Simulation summary

At the LAK level, FeBiTe (P21/c) (remark: doubtful) shows a mean electron effective mass of 1.92 electron masses.

At the hybrid DFT (HSE06) level, silver magnesium gallium sulfide (AgMg<sub>2</sub>GaS<sub>4</sub>) (I-42m) shows a mean electron effective mass of 0.24 electron masses.

At the PBEsol+D3(BJ) level, AlGa<sub>2</sub>PAs<sub>2</sub> (Imm2) shows a mean electron effective mass of 0.09 electron masses.

According to DFT-PBEsol, InCd<sub>2</sub>NaSe<sub>3</sub>S (Cm) has a mean electron effective mass of 0.13 electron masses.